DFT results

1. HfF<sub>4</sub>(100) with a single extra HfF<sub>4</sub> formula unit, reaction Hf(OCH3)* + 3 F* → HfF3(OCH3)(g) at the added Hf atom (originally bonded to 6 F), 1.52 nm² cell: HSE06-D3(BJ)//r2SCAN+rVV10 (remark: not checked against measurements) ΔE<sub>des</sub> of the etch product 1.89 eV
2. defective α-AlF<sub>3</sub>(01-12) surface with one AlF<sub>3</sub> added as an ad-unit, reaction Al(CH3CN)2* + 3 F* → AlF3(CH3CN)2(g) at the added Al atom (originally bonded to 5 F), 1.92 nm² cell: RPBE//r2SCAN+rVV10 (remark: not checked against measurements; a state may be metastable) ΔE<sub>des</sub> of the etch product 1.92 eV
3. amorphous GaF3, reaction Ga(NH3)* + 3 F* → Ga vacancy + GaF3(NH3)(g) at a top Ga atom (originally bonded to 5 F), 1.39 nm² cell: ωB97M-V//r2SCAN+rVV10 (remark: not checked against measurements; one site of one small amorphous model) ΔE<sub>des</sub> of the etch product 2.91 eV
4. β-ZrF4(100) with one added ZrF4 unit, reaction Zr(PEt3)* + 4 F* → ZrF4(PEt3)(g) at the added Zr atom (originally bonded to 6 F), 1.54 nm² cell: RPBE//r2SCAN+rVV10 (remark: not checked against measurements; a state may be metastable) ΔE<sub>des</sub> of the etch product -0.50 eV
5. fluorine-passivated α-Al<sub>2</sub>O<sub>3</sub>(0001) with 10.2 fluorine atoms per nm², reaction Al(Me2amd)3* → Al vacancy + Al(Me2amd)3(g) (Me2amd = N,N'-dimethylacetamidinate) at a top Al atom (originally bonded to 3 F and 3 O), in a rebuilt form of the surface, 1.37 nm² cell: ωB97M-V//r2SCAN+rVV10 (remark: not checked against measurements; a state may be metastable; the surface has many rebuilt forms, and lower ones may exist) ΔE<sub>des</sub> of the etch product 6.21 eV
6. m-HfO<sub>2</sub>(-111) fluorinated to 18.3 F per nm², reaction Hf(OH)4* → Hf vacancy + Hf(OH)4(g) at a top Hf atom (originally bonded to 6 F; already out on the surface, 6.3 Å from its lattice site), in a rebuilt form of the surface, 1.31 nm² cell: RPBE//r2SCAN+rVV10 (remark: not checked against measurements; a state is an ion pair, not a neutral adsorbed molecule; a state may be metastable; includes a rearrangement of the surface; the surface has many rebuilt forms, and lower ones may exist; the surface is metastable, as it has a lower form) ΔE<sub>des</sub> of the etch product 1.01 eV
7. MnCl2(10-14), reaction Mn(CH3CN)2* + 2 Cl* → Mn vacancy + MnCl2(CH3CN)2(g) at a top Mn atom (originally bonded to 5 Cl), 1.58 nm² cell: RPBE//r2SCAN+rVV10 (remark: not checked against measurements; a state may be metastable) ΔE<sub>des</sub> of the etch product 0.31 eV
8. (001) surface of SnF<sub>4</sub>, reaction Sn(CH3CN)* + 4 F* → Sn vacancy + SnF4(CH3CN)(g) at a top Sn atom (originally bonded to 6 F), 1.65 nm² cell: r2SCAN+rVV10 (remark: not checked against measurements) ΔE<sub>des</sub> of the etch product 4.74 eV
9. ScF<sub>3</sub>(100) at its fivefold site, reaction Sc(OiPr)2* + F* → Sc vacancy + ScF(OiPr)2(g) at a top Sc atom (originally bonded to 5 F), 1.62 nm² cell: rev-vdW-DF2//r2SCAN+rVV10 (remark: not checked against measurements; a state may be metastable; includes a rearrangement of the surface; the vacancy's form may be peculiar to r2SCAN+rVV10) ΔE<sub>des</sub> of the etch product 5.18 eV
10. fluorinated anatase TiO<sub>2</sub>(101) (10.3 F nm⁻²), reaction TiH2* + 2 F* → Ti vacancy + TiH2F2(g) at a top Ti atom (originally bonded to 4 O and 2 F), 1.16 nm² cell: RPBE//r2SCAN+rVV10 (remark: not checked against measurements; a state may be metastable) ΔE<sub>des</sub> of the etch product 2.17 eV
11. ZnF2(110), reaction Zn(OiPr)2* → Zn vacancy + Zn(OiPr)2(g) at a top Zn atom (originally bonded to 5 F), 1.65 nm² cell: HSE06-D3(BJ)//r2SCAN+rVV10 (remark: not checked against measurements; a state may be metastable) ΔE<sub>des</sub> of the etch product 3.87 eV
12. bare CoO(100), reaction CoCl2(CO)* + 2 H* (on O) → Co vacancy holding 2 H + CoCl2(CO)(g) at a top Co atom (originally bonded to 5 O), 1.42 nm² cell: RPBE//r2SCAN+rVV10 (remark: not checked against measurements; a state may be metastable; a structure isn't fully relaxed; another spin state is close in energy; its electronic state is in doubt) ΔE<sub>des</sub> of the etch product 1.76 eV
13. (10-14) surface of MgCl<sub>2</sub>, reaction Mg(PF3)* + 2 Cl* → Mg vacancy + MgCl2(PF3)(g) at a top Mg atom (originally bonded to 5 Cl), 1.56 nm² cell: r2SCAN+rVV10 (remark: not checked against measurements) ΔE<sub>des</sub> of the etch product 3.44 eV